DFT results

Crystal & Symmetry & Method & Result \\
\hline
BiPd2Te2 & P63/mmc & r2SCAN+rVV10 & mean Bader atomic volume of bismuth 23.1 Å³; mean Bader atomic volume of palladium 19.0 Å³; mean Bader atomic volume of tellurium 29.0 Å³ \\
Ba2LaAuO6 & #225 & r2SCAN & mean Bader atomic volume of barium 24.0 Å³; mean Bader atomic volume of lanthanum 16.8 Å³; mean Bader atomic volume of gold 11.7 Å³; mean Bader atomic volume of oxygen 13.8 Å³ \\